Computed values

crystal	symmetry	case	method	remark	result
Sc₃IrAl₃Si₂	P-62m	-	DFT (r2SCAN)	-	maximum ρλ over the transport axes 33.5 ×10⁻¹⁶ Ω m²
LiY₂MnS₅	Cmc2₁	-	DFT (r2SCAN)	-	hole eff. mass (c direction) 1.5 m₀; m*_h,a 2.0 m₀; hole effective mass along [010] 10 m₀
Co₂ZnGa	I4/mmm	-	DFT (r2SCAN)	-	V_zz(Co) 0.00 ×10²¹ V/m²; V_zz(Zn) -0.55 ×10²¹ V/m²; asymmetry parameter of the electric field gradient at Zn 0.00; Zn quadrupolar coupling magnitude 1.63 MHz; frequency of the uppermost Zn NQR line 0.489 MHz; V_zz(Ga) -0.91 ×10²¹ V/m²
TaTeS	P2₁/m	-	r2SCAN+rVV10	-	Ta 5d PDOS at E_F (states/eV/Ta atom) 0.75; Te 5s PDOS at E_F (states/eV/Te atom) 0.012; Te 5p PDOS at E_F (states/eV/Te atom) 0.26; S 3p PDOS at E_F (states/eV/S atom) 0.16
ZnCN3H6I3	P1	-	r2SCAN+rVV10	-	avg. Bader vol. (Zn) 15.5 Å^3; avg. Bader vol. (C) 4.6 Å^3; avg. Bader vol. (N) 18.0 Å^3; avg. Bader vol. (H) 3.5 Å^3; avg. Bader vol. (I) 50.5 Å^3
Mn₂FeSi	F-43m	-	DFT (r2SCAN)	-	interband imaginary permittivity ε″ at 0.5 eV 11; interband imaginary permittivity ε″ at 0.75 eV 30; interband imaginary permittivity ε″ at 1 eV 17; interband imaginary permittivity ε″ at 1.25 eV 31; interband imaginary permittivity ε″ at 1.5 eV 31; interband imaginary permittivity ε″ at 2 eV 25
MgHfF₆	Fm-3m	-	r2SCAN shifted to the HSE06 gap	-	long-wavelength index of refraction 1.40; clamped-ion dielectric permittivity ε(∞) 1.95; index of refraction at 589 nm 1.40; Abbe no. 92; photon energy hν at the 1 per micron onset of direct absorption 9.90 eV; calculated energy difference ΔE (absorption onset minus band gap) 0.16 eV
Ba₃Ce₂PuO₉	P-3m1	-	DFT (r2SCAN)	-	separation of the two highest valence bands in the VBM spin channel 0.22 eV; energy distance to the opposite-spin VBM 2.08 eV
Au4ZnAl	C2/c	-	DFT (r2SCAN)	-	formation energy -0.2 eV per atom
C₁₀H₁₂CuN₆S₂	P2₁/c	-	r2SCAN+rVV10	-	fully spin-polarised energy range at the top of the valence band 0.16 eV; opposite-spin conduction band edge above the CBM 2.71 eV
C11H18EuI2N4O3	P-1	-	r2SCAN+rVV10	-	Eu 4f orbital occupancy per atom 6.7; centre of gravity of the occupied Eu 4f states with respect to the top of the valence band -0.34 eV; C 2p orbital occupancy per atom 2.5; centre of gravity of the occupied C 2p states with respect to the top of the valence band -7.37 eV; O 2p orbital occupancy per atom 4.5; centre of gravity of the occupied O 2p states with respect to the top of the valence band -6.53 eV
Ni₃Ti₃Te₂O₁₆	Cm	-	r2SCAN+U	-	cell volume per atom 11 A^3/atom
Li₅ScSn₆	P2/m	-	DFT (r2SCAN)	-	formation energy -0.4 eV per atom
RbAgBiBr6	C2	-	r2SCAN+rVV10	-	Bi 6p orbital occupancy per atom 2.0; Br 4p orbital occupancy per atom 5.4; centre of gravity of the occupied Br 4p states with respect to the top of the valence band -1.66 eV
MgInF₃	Pm-3m	-	hybrid DFT (HSE06)	-	calculated bandgap 3.7 eV
La3O4Te	P4/mmm	-	DFT (r2SCAN)	-	formation energy -3.2 eV per atom
vanadium phosphide (VP)	Pnma	-	DFT (r2SCAN)	-	mean ε2 over 800–2500 nm (interband only, no Drude term) 35
Y₆IrBi₂	P-62m	193Ir Mössbauer spectrum	r2SCAN+rVV10	-	Ir isomer shift δ (vs. Ir metal) 2.08 mm/s
Sc₄Mg₃Bi	C2/m	-	DFT (r2SCAN)	-	V_zz(Bi) -14.9 ×10²¹ V/m²; asymmetry parameter of the electric field gradient at Bi 0.03; Bi quadrupolar coupling magnitude 152 MHz; frequency of the uppermost Bi NQR line 25.3 MHz
Cs₂RhVS₄	Fddd	-	r2SCAN+rVV10	-	effective mass of electrons 28.00 m₀
Hf4GaSi	P4/mcc	-	DFT (r2SCAN)	metallic, and in good metals electrons carry most of the heat	bulk-to-shear modulus ratio 1.48; longitudinal sound velocity 4.69 km/s; v_t 2.80 km/s; Debye velocity 3.10 km/s; T_D 345 K; theoretical minimum κ_L 0.80 W/(m·K)
SrW2Si2C	P4/mmm	-	DFT (r2SCAN)	-	V_zz(Si) 1.28 ×10²¹ V/m²; asymmetry parameter of the electric field gradient at Si 0.00; V_zz(C) 2.69 ×10²¹ V/m²; asymmetry parameter of the electric field gradient at C 0.00
Ac2UAs2N2	C2/m	-	r2SCAN shifted to the HSE06 gap	-	calculated energy difference ΔE (absorption onset minus band gap) 0.38 eV; photon energy hν at the 10 per micron onset of direct absorption 1.76 eV; coefficient of direct absorption for 589 nm light 22 per μm; ideal solar cell efficiency for a 0.5 μm thick absorber with direct absorption only 21.1 %
Ca₈RhPt₂	Cm	-	DFT (r2SCAN)	-	Ca 3d PDOS at E_F (states/eV/Ca atom) 0.32; Rh 4d PDOS at E_F (states/eV/Rh atom) 0.22; Pt 5d PDOS at E_F (states/eV/Pt atom) 0.062
CuNiSe₂	P-1	-	DFT (r2SCAN)	-	Cu 3d PDOS at E_F (states/eV/Cu atom) 0.27; Ni 3d PDOS at E_F (states/eV/Ni atom) 0.85; Se 4p PDOS at E_F (states/eV/Se atom) 0.49
indium(III) selenide (In₂Se₃)	Cc	-	r2SCAN+rVV10	-	In 5s orbital occupancy per atom 1.0; centre of gravity of the occupied In 5s states with respect to the top of the valence band -6.07 eV; In 5p orbital occupancy per atom 1.6; Se 4p orbital occupancy per atom 4.5; centre of gravity of the occupied Se 4p states with respect to the top of the valence band -2.43 eV
SrAg₂SnSi	I4mm	-	DFT (r2SCAN)	-	mean net atomic charge of Sr from Bader analysis 1.40 e; mean net atomic charge of Ag from Bader analysis -0.36 e; mean net atomic charge of Sn from Bader analysis -0.32 e; mean net atomic charge of Si from Bader analysis -0.36 e
Dy₄Ir₇Ge₆	Im-3m	-	DFT (r2SCAN)	-	V_zz(Ge) 1.23 ×10²¹ V/m²; asymmetry parameter of the electric field gradient at Ge 0.00; Ge quadrupolar coupling magnitude 5.82 MHz; frequency of the uppermost Ge NQR line 0.969 MHz
NaGaO2	R-3m	-	DFT (r2SCAN)	-	effective mass of electrons 0.33 m₀
Ce₂RhN₃	Immm	-	DFT (r2SCAN)	-	V_zz(Rh) -4.24 ×10²¹ V/m²; asymmetry parameter of the electric field gradient at Rh 0.25
CsCe₂S₆	Immm	-	r2SCAN+rVV10	-	calculated insulating-spin bandgap 1.75 eV
V₄C₃As	P6₃/mmc	-	DFT (r2SCAN)	-	mean net atomic charge of V from Bader analysis 1.48 e; mean net atomic charge of C from Bader analysis -1.67 e; mean net atomic charge of As from Bader analysis -0.90 e